formula; system; method; remark; result
amorphous phase of In-Ga-Zn-O with 2:1:3 cation stoichiometry; "In atom (neighbours O at 2.04, 2.15, 2.22 and 2.24 Å; H at 1.78 Å; nearest metal Ga at 3.07 Å; 1.78 Å from the defect) at an O vacancy holding one H (charge -1; as H on metal; the missing O was bonded to 2 In and 1 Ga; nearest metals In at 1.9 Å, Ga at 1.9 Å, In at 2.4 Å, Zn at 2.6 Å and Zn at 3.3 Å)"; LAK ΔSCF on r²SCAN geometries; "not checked against measurements; a learned potential made the glass; it may ionize in a larger cell; metals trap two of the electrons, and in HSE06 such forms are almost never as stable as charge +1; without the cell's charged background, about 0.2 eV higher per unit of positive charge"; In 3d BE shift vs. mean In BE of the defect-free film -0.40 eV
amorphous oxide of In and Zn in the atomic ratio 2:1; "In atom (with a share of the trapped electrons; neighbours O at 2.11, 2.17, 2.20, 2.27 and 2.34 Å; nearest metal In at 2.87 Å; 2.09 Å from the defect) at an O vacancy (charge 0; the missing O was bonded to 3 In; nearest metals In at 1.7 Å, In at 2.1 Å, In at 3.4 Å, In at 3.6 Å and In at 3.8 Å)"; LAK ΔSCF on r²SCAN geometries; "not checked against measurements; a learned potential made the glass; it may ionize in a larger cell"; In 3d BE shift vs. mean In BE of the defect-free film -0.68 eV
amorphous oxide of In and Ga in the atomic ratio 1:2; "In atom (neighbours O at 2.05, 2.06, 2.10, 2.18 and 2.27 Å; nearest metal Ga at 3.25 Å; 2.58 Å from the defect) at interstitial H (charge +1; as a hydroxyl; nearest metals Ga at 2.4 Å, In at 2.6 Å, Ga at 3.1 Å, Ga at 3.2 Å and In at 3.2 Å)"; r²SCAN ΔSCF; "not checked against measurements; a learned potential made the glass; includes a lasting rearrangement of the glass; without the cell's charged background, about 0.2 eV higher per unit of positive charge"; In 3d BE shift vs. mean In BE of the defect-free film 0.29 eV
indium monophosphide; nearest-neighbor P_In–H_i pair, charge +1, atom: In with 4 P at 2.54 to 2.65 Å, 4.1 Å from the defect; HSE06 ΔSCF on r²SCAN geometries; "such values missed their lab check, which had only other elements; one k-point can split like atoms by about 0.3 eV"; In 3d binding energy shift with respect to the pristine bulk 0.37 eV